α-cristobalite SiO2(101) slab with single (Q3) silanols at a coverage of 4.9 nm⁻², C atom (in C7H11HfN; bonded to H, 2 C and Hf; one of 5 alike) of the adsorbed product of the step O-Hf(C5H5)(NMe2)2* + H → O-Hf(C5H5)(NMe2)* + HNMe2 (earlier: HfCp(NMe2)3 binds at O-H and loses NMe2 as HNMe2), surface coverage 0.61 nm⁻²; HSE06 ΔSCF on r2SCAN+rVV10 geometries (remark: its lab check passed, but had no case like this; the product may have lower forms); C 1s binding energy (referenced to the vacuum level of the adsorbate-free surface, calibrated to one measured line): 289.74 eV
clean NiSi(010) (Pnma setting, b the shortest axis), C atom (bonded to 3 H and Pt; C-Pt 2.05 Å; one of 2 alike) of intact adsorbed Pt(MeCp)Me3, surface coverage 0.89 nm⁻²; PBEsol ΔSCF on r2SCAN+rVV10 geometries (remark: its lab check passed, but had no case like this; the thin slab distorts; the surface is metastable, as it has a lower form; partly dissociated, with a bond stretched by over 18%; at best metastable, as a reacted form is lower); C 1s core-level binding energy relative to EF (calibrated against one experimental peak): 283.95 eV
hydroxylated m-HfO2(-111) with terminal and bridging OH coverages of 2.3 and 2.3 nm⁻², C atom (in C2H3O2; bonded to 2 O and C) of reacted acetic acid (split into C2H3O2 (on Hf) and H (on O)), surface coverage 0.76 nm⁻²; HSE06 ΔSCF on r2SCAN+rVV10 geometries (remark: its lab check passed, but had no case like this; other products may be lower; less sure, as electrons probably drifted into a level that the hole pulls down); C 1s binding energy (referenced to the vacuum level of the adsorbate-free surface, calibrated to one measured line): 294.27 eV
Mo(110) with half a monolayer of O adsorbed at three-fold hollows in a (2×1) pattern, C atom (in C8H8O2Ru; bonded to 2 H and 2 C; one of 2 alike) of reacted tricarbonyl(1,3-cyclohexadiene)ruthenium (split into C8H8O2Ru (on Mo and O) and CO (on Mo)), surface coverage 0.89 nm⁻²; PBEsol ΔSCF on r2SCAN+rVV10 geometries (remark: its lab check passed, but had no case like this; other products may be lower); C 1s core-level binding energy relative to EF (calibrated against one experimental peak): 284.38 eV
Ru(0001) with one fcc-bound H atom per top-layer Ru atom, C atom (bonded to 2 N, and to Ru of the surface) of intact adsorbed 1,3-dimethylimidazol-2-ylidene, surface coverage 0.99 nm⁻²; r2SCAN ΔSCF on r2SCAN+rVV10 geometries (remark: its lab check passed, but had no case like this; at best metastable, as a reacted form is lower); C 1s core-level binding energy relative to EF (calibrated against one experimental peak): 286.01 eV
hydroxylated α-Al2O3(0001) slab carrying 15.3 bridging OH groups per square nanometer of surface, C atom (in C4H10Al; bonded to 2 H, C and Al; one of 2 alike) of the adsorbed product of the step O-H* + AlEt3 → O-AlEt2* + C2H6, surface coverage 0.73 nm⁻²; r2SCAN ΔSCF on r2SCAN+rVV10 geometries (remark: its lab check passed, but had no case like this; the product may have lower forms); C 1s binding energy (referenced to the vacuum level of the adsorbate-free surface, calibrated to one measured line): 287.60 eV
Ir(111) with one fcc-bound O atom per four top-layer Ir atoms (2×2 periodicity), C atom (bonded to H and 2 C, and to Ir of the surface) of intact adsorbed acetylacetone (enol), surface coverage 0.98 nm⁻²; r2SCAN ΔSCF on r2SCAN+rVV10 geometries (remark: its lab check passed, but had no case like this; a bond of the surface opens); C 1s core-level binding energy relative to EF (calibrated against one experimental peak): 283.33 eV
OH- and H-passivated Si(100)-2×1 (one of each per dimer, OH lining one side of the row and H the other), C atom (in a molecule with no bond to the surface; bonded to 2 C and N) of intact adsorbed aniline, surface coverage 0.85 nm⁻²; PBEsol ΔSCF on r2SCAN+rVV10 geometries; C 1s binding energy (referenced to the vacuum level of the adsorbate-free surface, calibrated to one measured line): 290.50 eV
gaseous di-sec-butylamine (HNsBu2), C atom (bonded to 3 H and C; the 2nd highest in binding energy of 3 such), free molecule; HSE06 ΔSCF on r2SCAN+rVV10 geometries; C 1s core ionization energy (vacuum-level reference, calibrated using one measured peak): 290.12 eV; XPS chemical shift of C 1s vs. C bonded to 4 H in CH4(g): -0.72 eV